W3Pt2Ni (space group P4/mmm) by PET-OMat-S (machine-learned potential) → Voigt–Reuss–Hill shear modulus 121.2 GPa, E_VRH 316.1 GPa, single-crystal elastic constant C11 507.3 GPa, single-crystal elastic constant C12 113.7 GPa, single-crystal elastic constant C13 197.7 GPa, single-crystal elastic constant C33 393.8 GPa